{"compound": "GaRhSr", "space_group": "P4/nmm, tetragonal", "method": "r2SCAN+rVV10", "mass per unit volume [g cm⁻³]": 6.15, "energy relative to the most stable decomposition products [meV/atom]": -46, "cohesive energy per atom [eV/atom]": 4.28, "N(E_F) [per eV per atom]": 0.22}
{"compound": "Sn2MgCaO6", "space_group": "R3, rhombohedral", "method": "r2SCAN+rVV10", "atomic volume [Å^3/atom]": 11.9}